Calculated properties

Crystal & Space group & Case & Functional & Remark & Result \\
\hline
β-Ga2O3 & - & N_O–V_Ga, Ga site: 4-fold O coordination, mean distance 1.84 Å, O site: 3-fold Ga coordination, mean distance 1.91 Å, net moment 1 μB (q = +3) and 0 μB (q = +2), metastable geometry for q = +2 & DD-r²SCAN & one charge is never the lowest (negative U); the same atoms are lower as another defect; it has rearranged away from the named sites & configuration coordinate displacement ΔQ for the +3/+2 transition 2.76 amu^½ Å; maximum atomic displacement between charge states +3 and +2 0.19 angstrom \\
monoclinic HfO2 & - & N_O–V_O, on O bonded to 3 Hf at 2.08 Å on average and O bonded to 3 Hf at 2.08 Å on average, magnetization 0 μB per cell at charge +3 and 1 μB per cell at charge +2, not the lowest-energy form at charge +3 & DD-r²SCAN & one charge is never the lowest (negative U) & configuration coordinate displacement ΔQ for the +3/+2 transition 5.42 amu^½ Å; maximum atomic displacement between charge states +3 and +2 0.68 angstrom \\
V_O near the interfaces of a ZrO2/SiO2 bilayer on Si(001) & - & 2.3 Å into the a-SiO2 layer from interface 3, its second interface with ZrO2, bonded to 2 Si & HSE06 & one site in one model; a metastable level; includes a wider rearrangement of the stack; not converged with the cell's size; this method missed its lab check; includes rebonding & configuration coordinate displacement ΔQ for the +2/+1 transition 14.5 amu^½ Å \\
hexagonal GaN & - & Li_Ga–Mg_Ga, net spin moment: 2 μB for charge +1, 1 μB for charge 0 & HISS & the same atoms are lower as another defect & configuration coordinate displacement ΔQ for the +1/0 transition 2.30 amu^½ Å; maximum atomic displacement between charge states +1 and 0 0.14 angstrom \\
C & Fd-3m & As on C's site next to a vacancy of C, net spin 1 μB at charge 0 and 0 μB at charge -1 & DD-r²SCAN & - & configuration coordinate displacement ΔQ for the 0/-1 transition 0.26 amu^½ Å; maximum atomic displacement between charge states 0 and -1 0.04 angstrom \\
InGaZnO4 (indium gallium zinc oxide) & P2/m & W_In–Zn_Ga, ordered-cation cell, In site, coordination number 6 (O), d_avg = 2.19 Å, M = 1 μB (q = +1), M = 2 μB (q = 0), metastable at q = +1 & DD-r²SCAN & - & configuration coordinate displacement ΔQ for the +1/0 transition 1.90 amu^½ Å; maximum atomic displacement between charge states +1 and 0 0.13 angstrom \\
monoclinic ZrO2 & - & Sr_Zr defect, net spin moment: 1 μB for charge -1, 0 μB for charge -2 & HSE06 & one charge is never the lowest (negative U) & configuration coordinate displacement ΔQ for the -1/-2 transition 2.98 amu^½ Å; maximum atomic displacement between charge states -1 and -2 0.29 angstrom \\
bixbyite In2O3 & Ia-3 & H_i–O_i, N↑ − N↓ equivalent to 1 μB at q = +2 and 0 μB at q = +1, higher-lying local minimum at q = +1 & DD-r²SCAN & the pair isn't bound at some charges & configuration coordinate displacement ΔQ for the +2/+1 transition 2.88 amu^½ Å; maximum atomic displacement between charge states +2 and +1 0.29 angstrom \\
interface-adjacent H interstitial in the Al2SiO5/GaN(0001) heterostructure & - & 2.5 Å into the amorphous Al2SiO5 from interface 1, the Ga face, (0001), of GaN against Al2SiO5, bonded to 1 O at charge +1, bonded to 1 Al + 1 Si at charge -1 & HSE06 & one site in one model; one charge is only metastable; includes a wider rearrangement of the stack; this method missed its lab check; includes rebonding & configuration coordinate displacement ΔQ for the +1/-1 transition 17.6 amu^½ Å \\
4H-SiC & - & O_C–V_C, hk configuration on C sites, total magnetic moment 1 μ_B for q = +3 and 0 μ_B for q = +2 & r2SCAN & one charge is never the lowest (negative U); the pair isn't bound at some charges; one charge would lose its carrier to a band & configuration coordinate displacement ΔQ for the +3/+2 transition 1.33 amu^½ Å; maximum atomic displacement between charge states +3 and +2 0.15 angstrom \\
cubic AlAs & - & V_Al defect, net spin moment: 1 μB for charge -2, 0 μB for charge -3 & HISS & - & configuration coordinate displacement ΔQ for the -2/-3 transition 3.46 amu^½ Å; maximum atomic displacement between charge states -2 and -3 0.31 angstrom \\
V_As near the Al2O3/As-terminated In0.5Ga0.5As(001) interface & - & 3.8 Å deep in In0.5Ga0.5As, measured from interface 1 (upper As-terminated (001) face of In0.5Ga0.5As against Al2O3), 2 Ga + 2 In neighbours & HSE06 & one site in one model; one charge is only metastable; includes a wider rearrangement of the stack; this method missed its lab check; includes rebonding & configuration coordinate displacement ΔQ for the +3/+1 transition 65.7 amu^½ Å \\